Q: What does DFT-r2SCAN give for YPd5Ga2 [I4/mmm]?
A: The interband ε2 (0.5 eV) is 27, the interband ε2 (0.75 eV) is 37, the interband ε2 (1 eV) is 25, the interband ε2 (1.25 eV) is 24, the interband ε2 (1.5 eV) is 28 and the interband ε2 (2 eV) is 18.

Task: estimate the DFT-r2SCAN result for Nb3Co6Si2 [Im-3m].
Answer: electrons per atom (filled shells, Nb 4d) 4.3, band centre from the Fermi level (filled shells, Nb 4d) -2.67 eV, electrons per atom (filled shells, Co 3d) 7.9, band centre from the Fermi level (filled shells, Co 3d) -2.39 eV, electrons per atom (filled shells, Si 3p) 3.0 and band centre from the Fermi level (filled shells, Si 3p) -4.48 eV

Task: estimate the r2SCAN+rVV10 result for Ba4GeP4 [P-43n].
Answer: electron effective mass 2.00 electron masses

Task: estimate the DFT-r2SCAN result for SrZnCmRuO6 [Pc].
Answer: nearest neighbours (Ru–O) 1.94 Å, nearest neighbours (Zn–O) 2.06 Å, nearest neighbours (Cm–O) 2.34 Å and nearest neighbours (Sr–O) 2.45 Å